First-principles data

[DFT-PBEsol] dinickel boride [I4/mcm], substitutional carbon impurity at the boron site (C(B)), 1 in 8: substitution energy = 2.19 eV
[DFT (LDA)] cadmium antimonide(0 0 1) surface [Pbca], 8.7 Å film (remark: doubtful: it includes the strain energy of another functional's geometry): surface energy σ = 0.40 J m-2
[DFT-PBEsol] ordered W0.5Mo0.5Si2(0 1 0) surface [Cmmm], 3.9 Å film: density of states within about 0.2 eV of the Fermi energy = 1.110 states/eV per atom
[DFT-r2SCAN] scandium indium nitride Sc5InN6 [P2/m], neutral scandium monovacancy (V(Sc)) (site 2 of 3), 24-atom cell (remark: doubtful: the moment doesn't fit the electron count, so bands are partly filled on this k-mesh): net μ_spin per cell = 2.822 Bohr magnetons, maximum spin magnetic moment on a single atom = 0.459 Bohr magnetons
[AM05] dibarium nitride(11-20) surface [R-3m], 3.9 Å film (remark: doubtful: it includes the strain energy of another functional's geometry): surface energy σ = 0.38 J m-2
[DFT-PBEsol] ordered TaAs0.5P0.5(0 1 0) surface [Imm2], 8.5 Å film: work function Φ = 4.77 eV
[DFT-PBEsol] ruthenium palladium nickel germanide RuPd2NiGe2 [P-4m2] (remark: doubtful: it includes the strain energy of another functional's geometry): E_f = -0.32 eV atom⁻¹
[DFT-PBEsol] ordered In0.5Ga0.5Se, ultrathin sheet: E_f = -0.50 eV atom⁻¹
[PBE+D3(BJ)] BiSb3Se2Te4 [Cm]: E_f = -0.22 eV atom⁻¹
[DFT-PBEsol] tetragonal BTO: ⟨ε∞⟩ = 6.208, static refractive index n(0) averaged over directions = 2.492 [experiment: electronic permittivity 5.76 (square of refractive index), refractive index 2.365 (at 546 nm)]
[RPBE] titanium vanadium molybdenum oxide TiVMo2O8 [P-1]: net magnetic moment μ = 0.08 μ_B/atom
[DFT-PBE] ordered Sn0.25Si0.25Ge0.5(1 0 0) surface [Pmn21], 6.2 Å film, hydrogen-capped: conduction band minimum below the vacuum level = 3.32 eV
[DFT-PBEsol] bismuth antimonide BiSb3 [R3m]: calculated band gap = 0.00 eV
[DFT-r2SCAN] LGSe [I-42d], substitutional magnesium impurity at the lithium site (Mg(Li)), 1 in 8: unit cell dimension a = 5.878 angstrom, c-axis lattice parameter = 11.04 angstrom, mean dopant-site bond length (CN = 4) = 2.570 angstrom, volumetric strain based on volume per atom = 2.198 %
[optB88-vdW] hafnium zirconium tin sulfide HfZrSn2S8 [Pm], ultrathin sheet, 1 layer: CBM effective mass = 0.74 m₀
[DFT-PBEsol] ordered RuGe0.25Si0.75 [R3]: unit cell dimension a = 6.654 angstrom, c-axis lattice parameter = 8.249 angstrom
[PET-OMat-S (machine-learned potential)] intermetallic HfPdBi [I4mm]: atomic volume = 22.1 Å^3/atom
[DFT-r2SCAN] intermetallic ThPd4Al8 [C2/m]: density of states within about 0.4 eV of the Fermi energy = 0.318 states/eV per atom
[MACE-MPA-0 (machine-learned potential)] Nb4CNS2 [P-3m1]: E_f = -0.91 eV atom⁻¹
[DFT-PBEsol] B1 scandium nitride(0 0 1) surface, 13.5 Å film: surface energy σ = 1.46 J m-2
[DFT-PBE] Pt3S2Se4 [Cm] (remark: doubtful: it includes the strain energy of another functional's geometry): E_f = -0.31 eV atom⁻¹
[DFT-PBEsol] tantala(1 0 0) surface [Pmmn], 5.8 Å film: conduction band minimum below the vacuum level = 3.82 eV [experiment: Ta2O5 (phase not stated): electron affinity 3.3 eV]
[DFT-PBEsol] scandium indium aluminum nitride ScIn3Al2N6 [Cm], neutral aluminum on the indium site (Al(In)) (site 3 of 3), 36-atom cell: average outward displacement of the defect's nearest neighbors = -0.208 angstrom, maximum host-atom displacement = 0.216 angstrom
[DFT-PBE] Si3C [R3m], (11-20) surface, 3.4 Å film: surface energy σ = 0.68 J m-2